Calculated properties

Formula & Space group & System & Functional & Result \\
\hline
PtNiCu3 & Imm2 & (010) surface, 5.3 Å film & DFT-HSE06 & N(E) within ~0.2 eV of EF 0.314 states/eV per atom; spin polarization near the Fermi level -4.83 %; largest atomic spin magnetic moment 1.010 μ_B \\
LiErS2 & R-3m & - & DFT-PBEsol & total magnetic moment per atom 0.75 μ_B/atom \\
Sc2BiSe & R3m & (11-20) surface, 5.8 Å film & DFT-PBEsol & surface energy σ 0.95 J m-2 \\
Sc6IrCo5 & Cmmm & (010) surface, 6.6 Å film & vdW-DF-cx & computed bandgap 0.00 eV \\
CaLa2SnN & P2/m & substitutional Mn on the Sn site, 1 in 6 & DFT-PBEsol & N(E) within ~0.4 eV of EF 0.547 states/eV per atom; spin polarization near the Fermi level -18.56 %; net magnetic moment of the simulation cell (spin only) 3.7 μ_B; largest atomic spin magnetic moment 4.262 μ_B \\
TiPt2Cu & P4/mmm & (110) surface, 4.6 Å film & DFT-HSE06 & computed bandgap 0.00 eV \\
V2Ru4GaSi & P42/mmc & - & optB88-vdW & total magnetic moment per atom 0.02 μ_B/atom \\
Ca2PdAu3In2 & P3m1 & neutral vacancy on the Au sublattice (next to 1 Au, 4 Ca, 3 In and 3 Pd), 32-atom cell & DFT-r2SCAN & average outward displacement of the defect's nearest neighbors -0.017 Å; largest displacement magnitude among host-lattice atoms 0.188 Å \\